Computed values

gas-phase dissociation SiF2(NMe2)⁺ → SiF(NMe2)⁺ + F by ωB97M-V//ωB97X-D3(BJ) (remark: not checked against measurements) → ΔE_diss(0 K) 6.26 eV
non-crystalline In–Ga–Zn oxide with [In]:[Ga]:[Zn] = 4:1:1, In atom (bonded to 5 O; 3.72 Å from the defect) at an O vacancy holding one H (charge +1; as H on metal; the missing O was bonded to 4 In; nearest metals In at 2.0 Å, In at 2.3 Å, In at 2.6 Å, In at 2.6 Å and In at 3.5 Å) by DFT (r2SCAN) (remark: not checked against measurements; a learned potential made the glass; without the cell's charged background, about 0.2 eV higher per unit of positive charge; with the core hole its sign may differ) → initial-state contribution to the In 1s binding energy shift from the average over In atoms in the defect-free film 0.10 eV, ΔE_B(In 1s, initial state) with respect to the same site in the defect-free cell 0.12 eV
non-crystalline HfO₂ with 6.7 surface OH groups per square nanometer, reaction O-H* + HfCl4 → O-HfCl3* + HCl at a full inhibitor layer of (dimethylamino)trimethylsilane (bound by SiMe3(NMe2) + H* → SiC3H9* + C2H7N; 2.5 per nm²), slab cell with a surface area of 1.19 nm² by ωB97M-V//r2SCAN+rVV10 (remark: not checked against measurements; one patch of a glass that a learned potential made) → TS energy relative to separated reactants -0.50 eV, activation energy from the adsorbed state 1.08 eV, transition-state energy difference between the inhibited and uninhibited surfaces (inhibited − uninhibited, each at its best site) 1.10 eV, energy change of reaction from isolated reactants to adsorbed products -0.75 eV, ΔE, separated reactants → separated products -0.60 eV
*CH₃NCH → *CH₃NC + *H on RuAl(100) (Al-terminated) by r2SCAN+rVV10//rev-vdW-DF2 (remark: not checked against measurements) → reaction energy with each species adsorbed separately 0.96 eV
wurtzite Al0.67Sc0.33N with Gd on 16.7% of the cation sites, stress-free, one quasi-random Al24Sc16Gd8N48 cell, lowest unconstrained path found for polarization reversal in 48 formula units by DFT (r2SCAN) (remark: not checked against measurements) → energy barrier to polarisation reversal, ΔE_b 42.6 meV per formula unit
CH₂NH₂* dissociation into CHNH₂* and H* on the Si-terminated C49-TiSi₂(021) surface (a < c < b) by harmonic transition-state theory on RPBE//rev-vdW-DF2 → log10 k_fwd (s⁻¹) at 200 °C -1.0, log10 k_fwd (s⁻¹) at 300 °C 1.5, log10 k_fwd (s⁻¹) at 400 °C 3.2, log10(k_rev/s⁻¹) at 300 °C, per site at unit coverages 5.6
non-crystalline In–Ga–Zn oxide with [In]:[Ga]:[Zn] = 5:1:3, O atom (bonded to 3 In; 2.77 Å from the defect) at an O vacancy holding one H (charge +1; as H on metal; the missing O was bonded to 1 Ga and 2 Zn; nearest metals Ga at 1.9 Å, Zn at 2.0 Å, Zn at 2.3 Å, In at 3.0 Å and Ga at 3.4 Å) by HSE06 on r2SCAN geometries (remark: such values missed their lab check; a learned potential made the glass) → NQCC C_Q for ¹⁷O 5.85 MHz
polar o-HfO₂ co-doped with cation-site Ta (6.25%) and anion-site N (3.12%), fully relaxed, single Hf₃₀Ta₂O₆₂N₂ SQS by DFT (r2SCAN) (remark: not checked against measurements) → polycrystalline bulk modulus in the Hill approximation 220 GPa, polycrystalline shear modulus in the Hill approximation 118 GPa
the aqueous cleavage of the Si-O bond of Si(OH)3-OSn(OH)3 (a cluster model of a silicate of Sn) by HF with H3O⁺, 3 further explicit waters, etchant at 1 mol/L, its parts already together, associative path by r2SCAN-D4/SMD//B3LYP-D4 (remark: this method missed its lab check; the metal has fewer neighbors than in many solids, so may react far more easily than its film; the metal may hold too few waters; forms with a further bridge, which can be much lower, were left out) → largest free energy barrier at 25 °C measured from the reactants or any preceding minimum 43.4 kJ/mol, log10 of the Eyring rate constant per bond (s⁻¹) at 25 °C and 1 M preassociated etchant 5.2
normal spinel magnesium aluminate, interstitial As atom (Asᵢ) by hybrid DFT (HSE06) (remark: the guest may have taken a host atom's site) → closest arsenic–aluminum distance, charge state -3 2.29 angstrom
bare Ru(0001), reaction HfCp(NMe2)3 → C11H22HfN3* + H* (by C-H scission; HfCp(NMe2)3 = (cyclopentadienyl)tris(dimethylamido)hafnium) at a full inhibitor layer of ethanethiol (bound by EtSH → C2H5S* + ½ H2; 6.3 per nm²), 1.57 nm² cell, gas at 10 Pa by transition-state theory on optB88-vdW//r2SCAN+rVV10 (remark: not checked against measurements; a product has no bond to the surface, and might desorb; an unconfirmed saddle; assumes that the H is carried off; with estimated vibrations) → log10(r_net / s⁻¹) per site at 150 °C, competing reactions neglected -29.9, log10(r_net / s⁻¹) per site at 250 °C, competing reactions neglected -25.5, log10(r_net / s⁻¹) per site at 350 °C, competing reactions neglected -22.5
monolayer h-BN, reaction HfCl4 → HfCl3* + Cl* (dissociative adsorption), 1.35 nm² cell by transition-state theory on HSE06-D3(BJ)//r2SCAN+rVV10 (remark: r2SCAN+rVV10 missed its lab check on barriers; the saddle may be that of another motion) → common logarithm of the rate coefficient in s⁻¹ for reaction from the adsorbed state at T = 300 °C -12.7, common logarithm of the rate coefficient in s⁻¹ for reaction from the adsorbed state at T = 400 °C -9.1
β-gallium oxide (space group C2/m), As on the O site (AsO), O sublattice position coordinated by 4 Ga atoms, mean separation 2.01 Å, total spin magnetization 0 μB (charge state +3), 1 μB (charge state +2), metastable state of the +2 defect by HISS (remark: it has rearranged away from the named sites; one charge is never the lowest (negative U); such values missed their lab check) → relaxation energy in charge state +3, from the equilibrium geometry of charge state +2 2.15 eV, HR factor, q = +3, starting at the q = +2 geometry 61, effective mode energy in charge state +3, one-dimensional +3/+2 configuration coordinate 32 meV, effective mode energy in charge state +2, one-dimensional +3/+2 configuration coordinate 35 meV
isolated neutral Cr–Tl diatomic system, classical trajectories on the repulsive branch of the lowest potential curve found, Cr impinging on stationary Tl, laboratory impact energy by scalar-relativistic r2SCAN (remark: not checked against measurements) → elastic stopping cross section at 125 eV 196 eV Å², elastic stopping cross section at 376 eV 359 eV Å², elastic stopping cross section at 1254 eV 660 eV Å², elastic stopping cross section at 3763 eV 1080 eV Å²
2,2,6,6-tetramethyl-3,5-heptanedione (enol) adsorbed on Si(100)-(2×1), with one H on each dimer atom, intact molecule, surface coverage 0.42 nm^-2 by r2SCAN+rVV10 (remark: at best metastable, as a reacted form is lower in r2SCAN+rVV10) → Q_Bader(adsorbate), net -0.01 e, ΔE_vac on adsorption -0.19 eV
surface reaction Al(CH₃)₃Br(ads) + ScBr₂(ads) → Al(CH₃)₂Br(ads) + Sc(CH₃)Br₂(ads) on Al/Sc-terminated Al₃Sc(111) by harmonic transition-state theory on rev-vdW-DF2 (remark: this method missed its lab check on barriers; the saddle is only one stage's, and another may be higher; DFT didn't follow the whole path) → log10(k_rev/s⁻¹) at 300 °C, per site at unit coverages 5.8
added Na atom in a-Y₂O₃, ε_F = E_g/2, referenced to the VBM by DD-PBE0 on r2SCAN geometries (remark: not checked against measurements; a learned potential made the glass) → minimum-energy charge state q 1 e
rutile tin dioxide, B on the Sn site (BSn), charge state -1, off-site B (interstitial–vacancy-like), free-carrier scattering neglected, defect concentration 1×10²⁰ cm⁻³ by HSE06 (partly with r2SCAN force constants) + T-matrix and Boltzmann transport (remark: the same calculation in r2SCAN missed its lab check on dopants that give free carriers) → average phonon-defect relaxation rate 1/τ at 1.5 THz, mass mismatch only 0.56 ns⁻¹, average phonon-defect relaxation rate 1/τ at 2 THz, mass mismatch only 1.8 ns⁻¹, average phonon-defect relaxation rate 1/τ at 3 THz, mass mismatch only 9.1 ns⁻¹, average phonon-defect relaxation rate 1/τ at 4 THz, mass mismatch only 29 ns⁻¹, average phonon-defect relaxation rate 1/τ at 6 THz, mass mismatch only 63 ns⁻¹, average phonon-defect relaxation rate 1/τ at 8 THz, mass mismatch only 33 ns⁻¹
the reaction CH2C* → CH2* + C* on Rh(211) by rev-vdW-DF2 → C–C separation in the transition state of the bond undergoing scission 1.79 angstrom, magnitude of the imaginary frequency at the transition state in the rigid-slab approximation 414 cm^-1, q_ads(TS), net Bader charge -0.54 e, ΔZPE‡ (forward) -0.07 eV
Ga on Se's site in free-standing monolayer 2H-MoSe2 by hybrid DFT (HSE06) (remark: a lower bound, as the guest's own compounds aren't counted; not checked against measurements) → formation energy of the neutral defect (Mo-rich, Ga from solid Ga) 1.91 eV, formation energy of the neutral defect (Se-rich, Ga from solid Ga) 3.06 eV
Si-H cleavage by OH⁻(aq) in SiF₃-H, microsolvated by 3 extra waters, 1 mol/L etchant, associative route by ωB97M-V/C-PCM//B3LYP-D4 (remark: this method missed its lab check) → Gibbs free energy of the reactant complex relative to the separated reactants at 25 °C 36.5 kJ/mol, Gibbs free energy of the intermediate (adduct) relative to the separated reactants at 25 °C -83.0 kJ/mol, Gibbs energy of the second transition state relative to the separated reactants (Si-O forms, Si-H breaks and 3 H transfers, 25 °C) 26.4 kJ/mol, G_rel of the product complex (25 °C, reference: infinitely separated reactants) -172.5 kJ/mol
(Gd,Si):Hf₀.₅Zr₀.₅O₂, tetragonal P42/nmc, 12.5% Gd plus 6.25% Si cation-site substitution with compensating vacancies on 3.12% of O sites, fully relaxed, single Hf₁₃Zr₁₃Gd₄Si₂O₆₂ SQS by r2SCAN+rVV10 (remark: the tetragonal cell is distorted, and is tetragonal only on average) → effective coordination number of gadolinium 7.5, average length of bonds to Gd 2.343 angstrom, effective coordination number of hafnium 6.6, average length of bonds to Hf 2.136 angstrom, effective coordination number of zirconium 6.5, average length of bonds to Zr 2.142 angstrom
methylated amorphous SiO₂ with 2.8 Si-CH₃/nm² and 1.4 OH/nm² (model of SiOCH), reaction RuCpEt(CO)2 → Ru(C5H5)Et(CO)* + CO (RuCpEt(CO)2 = dicarbonyl(cyclopentadienyl)(ethyl)ruthenium), 1.45 nm² slab cell, gas phase at 10 Pa by transition-state theory on HSE06-D3(BJ)//r2SCAN+rVV10 (remark: r2SCAN+rVV10 missed its lab check on sticking probabilities; one patch of a glass that a learned potential made; the slab may have a lower form; with estimated vibrations) → log10(k/s⁻¹) from the adsorbed state at 250 °C -8.1
polar orthorhombic ZrO₂ doped with 6.25% Ge (cation-site basis), dopant-ordered by filling adjacent cation planes perpendicular to the Pca2_1 c axis in turn, fully relaxed (zero stress), Zr₃₀Ge₂O₆₄ supercell, single ferroelectric domain, Voigt axes 1 ∥ long lattice vector and 3 ∥ P counted from fluorite by DFT (PBEsol) (remark: not checked against measurements) → e33 -1.64 C m⁻², e31 -2.07 C m⁻², e32 -2.16 C m⁻², e15 -0.52 C m⁻², e24 0.98 C m⁻²